DFT results

Formula  System  Functional  Remark  Result
clean Mo(110) surface  reaction MoOCl4 → MoOCl3* + Cl* at a full inhibitor layer of butylphosphonic acid (bound by BuPO3H2 → PC4H10O3* + ½ H2; 5.9 per nm²), 1.54 nm² of surface per supercell  r²SCAN+rVV10  not checked against measurements; from a constrained structure, not a true saddle  energy of the transition state with respect to the separated reactants 5.08 eV
clean W(110) surface  reaction Mo(NMe2)4 → C8H23MoN4* + H* (by C-H scission; Mo(NMe2)4 = tetrakis(dimethylamido)molybdenum) at a full inhibitor layer of acetylacetone (enol) (bound by Hacac → C5H7O2* + ½ H2; 2.7 per nm²), less one molecule per cell,, 1.48 nm² of surface per supercell  optB88-vdW//r²SCAN+rVV10  not checked against measurements; an unconfirmed saddle  energy of the transition state with respect to the separated reactants -0.54 eV; transition-state destabilization by the inhibitor (positive if raised), inhibited minus uninhibited surface at their respective best sites 3.10 eV
non-crystalline HfO2 with 6.7 surface OH groups per square nanometer  reaction O-H* + Ru(tmm)(CO)3 → O-Ru(CO)3(tmm·H)* (Ru(tmm)(CO)3 = tricarbonyl(trimethylenemethane)ruthenium) at a full inhibitor layer of aniline (bound by aniline + OH* → C6H6N* + H2O; 4.2 per nm²), less one molecule per cell,, 1.19 nm² of surface per supercell  rev-vdW-DF2//r²SCAN+rVV10  not checked against measurements; one patch of a glass that a learned potential made  energy of the transition state with respect to the separated reactants 2.73 eV; activation energy from the adsorbed state 3.04 eV; transition-state destabilization by the inhibitor (positive if raised), inhibited minus uninhibited surface at their respective best sites 2.20 eV; reaction energy from the separated reactants to the adsorbed products 1.50 eV
dried a-SiO2 with strained, exposed Si sites and 1.4 free OH/nm²  reaction Ru(tmm)(CO)3 → Ru(tmm)(CO)2* + CO (Ru(tmm)(CO)3 = tricarbonyl(trimethylenemethane)ruthenium) at a full inhibitor layer of aniline (bound by aniline → C6H6N* + H*; 1.4 per nm²), less one molecule per cell,, 1.45 nm² of surface per supercell  rev-vdW-DF2//r²SCAN+rVV10  not checked against measurements; an unconfirmed saddle; one patch of a glass that a learned potential made; the slab has a lower form  energy of the transition state with respect to the separated reactants 1.21 eV; activation energy from the adsorbed state 1.77 eV; transition-state destabilization by the inhibitor (positive if raised), inhibited minus uninhibited surface at their respective best sites -0.08 eV
clean TiN(100)  reaction [C5H9O2]* + Ru(tmm)(CO)3 → [C5H9O2]Ru(tmm)(CO)2* + CO (Ru(tmm)(CO)3 = tricarbonyl(trimethylenemethane)ruthenium) at a full inhibitor layer of pivalic acid (bound by tBuCOOH → C5H9O2* + ½ H2; 3.9 per nm²), 1.78 nm² of surface per supercell  r²SCAN+rVV10  not checked against measurements; from a constrained structure, not a true saddle; the reference layer relaxed to a lower form  energy of the transition state with respect to the separated reactants 8.76 eV
amorphous Si3N4 with surface densities of 4.3 NH2 and 4.3 NH per nm²  reaction [C5H9O2]* + HfCl4 → Cl* + [C5H9O2]HfCl3 at a full inhibitor layer of pivalic acid (bound by tBuCOOH + NH2* → C5H9O2* + NH3; 3.4 per nm²), 1.16 nm² of surface per supercell  rev-vdW-DF2//r²SCAN+rVV10  not checked against measurements; from a constrained structure, not a true saddle; its edge-sharing tetrahedra may be unusually reactive; one patch of a glass that a learned potential made; the slab has a lower form  energy of the transition state with respect to the separated reactants 3.47 eV; activation energy from the adsorbed state 3.80 eV
non-crystalline InGaZnO4 with 6.9 surface OH groups per square nanometer  reaction O-[C3H9Si]* + Ru(EtCp)2 → O-Ru(EtCp)* + [C3H9Si]EtCp (Ru(EtCp)2 = bis(ethylcyclopentadienyl)ruthenium) at a full inhibitor layer of (dimethylamino)trimethylsilane (bound by SiMe3(NMe2) + H* → SiC3H9* + C2H7N; 3.4 per nm²), less one molecule per cell,, 1.16 nm² of surface per supercell  rev-vdW-DF2//r²SCAN+rVV10  not checked against measurements; from a constrained structure, not a true saddle; one patch of a glass that a learned potential made; the slab has a lower form  energy of the transition state with respect to the separated reactants 5.02 eV; activation energy from the adsorbed state 5.70 eV
non-crystalline Ta2O5 with 4.7 surface OH groups per square nanometer  reaction MoO2Br2 → MoO2Br* + Br*, 1.27 nm² of surface per supercell  r²SCAN+rVV10  this method missed its lab check on barriers; a higher saddle may lie on the way; one patch of a glass that a learned potential made; other bonds change too; the saddle may be that of another motion; the slab has a lower form  energy of the transition state with respect to the separated reactants -1.44 eV
SiOCN glass (H atomic fraction 11%, model stoichiometry Si40O40N18C10H14)  reaction Si-N + NH3 → Si-NH2 + H-N of one molecule with one Si-N bond, attack on one representative Si center with 2 O, 1 N and 1 C neighbors, breaking its 1.73 Å bond to the N that bridges 3 Si at 116° and 118° to that bond  r²SCAN+rVV10  barely checked against measurements; the glass is a bond-switching model; probably about 0.2 eV too low, to judge by coupled cluster on molecules; the attacked bond doesn't fully break; a higher saddle may lie on the way  energy of the transition state with respect to the separated reactants (free molecule and glass) 2.19 eV; Ea (from the molecule's lowest state next to the bond) 2.82 eV
non-crystalline Al2O3 with 7.2 surface OH groups per square nanometer  reaction Ru(tmm)(CO)3 → Ru(tmm)(CO)2* + CO (Ru(tmm)(CO)3 = tricarbonyl(trimethylenemethane)ruthenium) at a full inhibitor layer of acetic acid (bound by AcOH + OH* → C2H3O2* + H2O; 5.4 per nm²), less one molecule per cell,, 1.11 nm² of surface per supercell  rev-vdW-DF2//r²SCAN+rVV10  not checked against measurements; from a constrained structure, not a true saddle; one patch of a glass that a learned potential made; the reference layer relaxed to a lower form; the slab has a lower form  energy of the transition state with respect to the separated reactants 2.98 eV; activation energy from the adsorbed state 3.46 eV; transition-state destabilization by the inhibitor (positive if raised), inhibited minus uninhibited surface at their respective best sites 2.11 eV
OH-terminated a-WO3 (4.1 OH/nm²) as a model for tungsten native oxide  reaction HfCp(OMe)3 → Hf(C5H5)(OMe)2* + OMe* (HfCp(OMe)3 = (cyclopentadienyl)trimethoxohafnium), 1.46 nm² of surface per supercell  r²SCAN+rVV10  this method missed its lab check on barriers; a lower path may exist; one patch of a glass that a learned potential made; other bonds change too  energy of the transition state with respect to the separated reactants -1.58 eV
clean Cu(111) surface  reaction HfCp(NMe2)3 → C11H22HfN3* + H* (by C-H scission; HfCp(NMe2)3 = (cyclopentadienyl)tris(dimethylamido)hafnium) at a full inhibitor layer of pyrrole (bound by pyrrole → C4H4N* + ½ H2; 4.0 per nm²), 1.48 nm² of surface per supercell  rev-vdW-DF2//r²SCAN+rVV10  not checked against measurements; an unconfirmed saddle; the inhibitors move aside, over an unknown barrier  energy of the transition state with respect to the separated reactants 0.31 eV; activation energy from the adsorbed state 1.14 eV; transition-state destabilization by the inhibitor (positive if raised), inhibited minus uninhibited surface at their respective best sites 0.66 eV
BPSG dielectric containing three boron and two phosphorus atoms per 14 silicon atoms (represented by Si28B6P4O75)  reaction Si-O + H2O → Si-OH + H-O of one molecule with one Si-O bond, lowest identified by screening such bonds  rev-vdW-DF2 on r²SCAN+rVV10 geometries  barely checked against measurements; the glass is a bond-switching model; probably about 0.2 eV too low, to judge by coupled cluster on molecules; the molecule may have easier ways to react  energy of the transition state with respect to the separated reactants (free molecule and glass) 0.29 eV
bare Ru(0001)  reaction Hf(NMe2)4 → C8H23HfN4* + H* (by C-H scission; Hf(NMe2)4 = tetrakis(dimethylamido)hafnium) at a full inhibitor layer of ethanethiol (bound by EtSH → C2H5S* + ½ H2; 6.3 per nm²), 1.57 nm² cell  r²SCAN+rVV10  not checked against measurements  energy of the transition state with respect to the separated reactants 2.14 eV; activation energy from the adsorbed state 2.83 eV; transition-state destabilization by the inhibitor (positive if raised), inhibited minus uninhibited surface at their respective best sites 5.72 eV
amorphous TiO2 with 4.1 OH per nm²  reaction O-[C3H9Si]* + MoO2Cl2 → O-MoOCl2(O[C3H9Si])* at a full inhibitor layer of (dimethylamino)trimethylsilane (bound by SiMe3(NMe2) + H* → SiC3H9* + C2H7N; 3.4 per nm²), 1.46 nm² cell  r²SCAN+rVV10  not checked against measurements; one patch of a glass that a learned potential made  energy of the transition state with respect to the separated reactants 0.72 eV; activation energy from the adsorbed state 1.19 eV; reaction energy from the separated reactants to the adsorbed products -0.63 eV
F-doped silicon oxide (SiOF) with 7 at.% F (amorphous Si36F8O68 model)  reaction Si-O + NH3 → Si-NH2 + H-O of one molecule with one Si-O bond, for one 1.61 Å bond between the attacked Si (bound to 1 F, 3 O) and the leaving O (bound to 2 Si, bond angle 135°), selected for a low-energy transition state  r²SCAN+rVV10  barely checked against measurements; the glass is a bond-switching model; probably about 0.2 eV too low, to judge by coupled cluster on molecules  energy of the transition state with respect to the separated reactants (free molecule and glass) 0.64 eV